Computed values

Mn2Sc6Sb (Immm, orthorhombic) / r²SCAN / electronic density of states at the Fermi level N(EF) 0.61 per eV per atom
Ca3ZnAl (Cmcm) / r²SCAN / electronic density of states at the Fermi level N(EF) 0.58 per eV per atom
PdGeTe4 (Cmc21) / r2SCAN+rVV10 / electronic density of states at the Fermi level N(EF) 0.33 per eV per atom
CoNi (P-6m2) / r²SCAN / electronic density of states at the Fermi level N(EF) 0.92 per eV per atom